Calculated properties

crystal; space group; system; method; remark; result; measured
MoWO4; -; 2D slab; HSE06@PBE; -; ionization potential 6.8 eV; -
In3AgCu2Ni6; P-6m2; -; PET-OMat-S (machine-learned potential); -; V/N 16 Å3/atom; -
Sn3TaSe8; P2/m; 2D slab, 1 layer; r²SCAN+rVV10; -; density of states N(E) averaged over approximately E_F ± 0.2 eV 0.144 states/eV per atom; -
hexagonal MoP (11-20); -; 11.3 Å film; GGA-PBEsol; -; electron work function 4.6 eV; -
MnAs (001); Pnma; 11.9 Å film; GGA-PBEsol; -; net spin moment 1.0 μB per atom; -
Ga5As4Sb; Cm; -; GGA-PBE; -; shortest interatomic contact 2.493 angstrom; -
stannite-type SnZnCu2Se4; -; iodine on the selenium site, 1 in 20; r²SCAN0; -; maximum local spin moment 0.058 Bohr magnetons; -
Al4PSbAs2; I-4; neutral vacant arsenic site (site 2 of 2), 32-atom cell; MS2; -; "net spin magnetization integrated over the cell 1 Bohr magnetons; maximum local spin moment 0.037 Bohr magnetons"; -
α-Ti; -; -; r²SCAN+rVV10; -; density of states N(E) averaged over approximately E_F ± 0.4 eV 1.075 states/eV per atom; -
Ge2SSe; Pmc21; -; PBE+rVV10L; doubtful; CBM effective mass 0.33 m_e; -
PtPdTe4; P21/c; (001) surface, 10.0 Å film; PET-MAD-S 1.6 (machine-learned potential); -; surface energy γ 0.2 J/m²; -
RbSbF6 (11-20); R-3; 3.9 Å film; r²SCAN; -; EA 3.3 eV; -
Sn3CuO4; Pmm2; -; LDA; -; density of states N(E) averaged over approximately E_F ± 0.2 eV 0.231 states/eV per atom; -
Bi3SbO4Br4; I4mm; -; PBE+D3(BJ); -; "mean high-frequency relative permittivity 6.857; zero-frequency electronic refractive index (directional average) 2.619"; -
NbHfNO3; P21; -; PET-OMat-S (machine-learned potential); -; V/N 12 Å3/atom; -
TaHfS2Te2; -; neutral vacant tellurium site in a sheet, 36-atom cell, from the pure elements; MACE-MPA-0 (machine-learned potential); -; defect formation enthalpy ΔH_f 1.8 eV; -
CuSnS2; P4mm; 2D slab, 1 layer; rev-vdW-DF2; -; formation energy -0.1 eV atom⁻¹; -
A-type Sc2O3 (0001); -; 16.6 Å film; LDA; -; calculated lowest direct bandgap 3.964 eV; bulk Sc2O3 (Ia-3): band gap 6.0 eV (approximate)
SnC; P63mc; nitrogen on the carbon site (site 2 of 3), 1 in 24; revPBE; doubtful: the moment doesn't fit the electron count, so bands are partly filled on this k-mesh; "net spin magnetization integrated over the cell 0.556 Bohr magnetons; maximum local spin moment 0.060 Bohr magnetons"; -
Mn2Mg2N; Cmmm; -; r²SCAN+rVV10; -; "density of states N(E) averaged over approximately E_F ± 0.4 eV 0.446 states/eV per atom; maximum local spin moment 4.087 Bohr magnetons"; -
B1 TaC (001); -; 6.7 Å film; PET-MAD-S 1.6 (machine-learned potential); -; surface energy γ 1.6 J/m²; TaC (phase not stated): mean surface energy 1.29 J/m² (1373 K)
TiHf3C4; Pm-3m; silicon on the carbon site (next to 4 Hf and 2 Ti), 1 in 16; r²SCAN; -; "lattice parameter a 4.618 angstrom; mean dopant-site bond length (CN = 6) 2.448 angstrom; volume change per atom 3.004 %"; -
Al2BiLuO6; R3; scandium on the bismuth site, 1 in 4; PET-OMat-S+D3(BJ) (machine-learned potential); -; ΔE_sub -5.4 eV; -
Si3CGe2; P3m1; -; AM05; -; density of states N(E) averaged over approximately E_F ± 0.4 eV 0.136 states/eV per atom; -
B3C6PN2; P1; sulfur on the nitrogen site (site 2 of 2), 1 in 8; r²SCAN+D4; -; ΔE_sub 4.5 eV; -
BeHgCdTe3 (11-20); P3m1; 4.5 Å film; HSE06@PBE; -; EA 3.3 eV; -
Zn2MgO3 (010); Imm2; 14.5 Å film; GGA-PBEsol; -; surface energy γ 1.1 J/m²; -
WNbTe4; Cm; 2D slab, 1 layer; rVV10; -; electron work function 5.1 eV; -
Cr4MgCaO8; F-43m; -; rigid-ion Morse (force field); not the ground state; "Voigt–Reuss–Hill shear modulus 45.17 GPa; Young's modulus (Voigt–Reuss–Hill average) 124.6 GPa; Γ-point frequency of the computational cell's topmost phonon branch 931.7 cm⁻¹; ΔE_mix vs. Fd-3m MgCr2O4 and Fd-3m CaCr2O4 28.78 meV/atom; Poisson's ratio (Voigt–Reuss–Hill average) 0.380; isotropic aggregate V_P 7.484 km s⁻¹"; -
CdSe; -; (10-10)-cut slab, about 11 Å thick, with Te for the outermost Se; r²SCAN; -; EA 4.0 eV; -
HfWO4; Cmmm; (010) surface, 10.5 Å film; LDA; doubtful: it includes the strain energy of another functional's geometry; surface energy γ 1.1 J/m²; -
TlLiGe (10-10); P63mc; 11.7 Å film; GGA-PBE; doubtful: it includes the strain energy of another functional's geometry; surface energy γ 0.3 J/m²; -